Simulation summary

a Si dangling bond (backed by three Si) with added H near the interface of nitrided SiO2 on Si(001) (d$_{int}$ = 1.4 Å (in Si, from interface #1)) was studied in HSE (remark: one site in one model; a lower structure may be missing; this method missed its lab check), where its energy gained on binding H from an interstitial site 8.6 Å deep in the Si (positive if bound), with E$_F$ at the Si valence-band maximum equals 2.07 eV, its energy gained on trapping H from an interstitial site 8.6 Å deep in the Si with E$_F$ at Si midgap equals 2.63 eV and its E$_{bind}$ w.r.t. interstitial H lying 8.6 Å into the Si (ε$_F$ = E$_{CBM}$ of Si, positive if exothermic) equals 2.22 eV.